DFT results

| crystal | system | functional | remark | shortest Hf–O bond length [Å] | largest bonded Hf–O distance [Å] | Hf–N bond length to the adsorbate [Å] |
|---|---|---|---|---|---|---|
| hydroxylated monoclinic HfO<sub>2</sub>(-111) slab carrying 2.3 terminal OH groups, 2.3 bridging OH groups and 2.3 H<sub>2</sub>O molecules per square nanometer of surface | surface Hf atom (bonded to 6 O, and to N of the adsorbate; 1.9 Å below the adsorbate-free surface's top heavy atom) beside reacted Hf(NMe2)4 (split into C6H19HfN3 (with H from the slab, on Hf and O) and C2H7N (with H from the slab, with no bond to the surface)), at a coverage of 0.76/nm² | r2SCAN+rVV10 | other products may be lower | 2.00 | 2.36 | 2.38 |